First-principles data

Task: estimate the PBE result for strontium calcium tin oxide (SrCaSn2O6) [P4/mmm, tetragonal].
Answer: formation energy -2.1 eV/atom

Q: What does SevenNet-0 (machine-learned potential) give for tin zirconium titanium oxide (Sn2ZrTiO6) [P4/mmm, tetragonal]?
A: The formation energy is -2.2 eV/atom.

Task: estimate the r2SCAN result for BaY2Ni2O7 [I4/mmm].
Answer: magnetic moment 0.2 μB/atom

Task: estimate the r2SCAN result for zirconium niobium chromium nitride (Zr3Nb2Cr3N8) [Pm, monoclinic] (lattice parameters set to Ti3Nb2Cr3N8 values).
Answer: density of states within about 0.4 eV of the Fermi level 0.268 states/eV per atom, spin polarisation near the Fermi level -11.93 % and largest spin moment on one atom 2.052 μB

Q: What does EAM (force field) give for Fe4Co3Pd intermetallic [Cmmm, orthorhombic]?
A: The bulk modulus is 186 GPa.

Q: What does PET-OMat-S (machine-learned potential) give for SnSi3C2Ge2 [Cmm2, orthorhombic]?
A: The formation energy is 0.4 eV/atom.

Task: estimate the HSE06 result for a sheet of HfNBr.
Answer: computed band gap 3.2 eV

Task: estimate the WC result for zirconium carbide (ZrC) [P6_3/mmc, hexagonal] (remark: doubtful: it includes the strain energy of another functional's geometry).
Answer: energy relative to the rocksalt structure 162.6 meV/atom